{"compound": "methyl-functionalized amorphous SiO2 (model of SiOCH) with 2.8 Si-CH3/nm² and 1.4 OH/nm²", "system": "reaction O-H* + SiMe3(OMe) → O-SiMe3* + MeOH (SiMe3(OMe) = methoxytrimethylsilane), slab cell with a surface area of 1.45 nm²", "method": "r2SCAN+rVV10", "remark": "one patch of a glass that a learned potential made; the slab may have a lower form", "length of the new Si-O bond in the product [Å]": 1.65}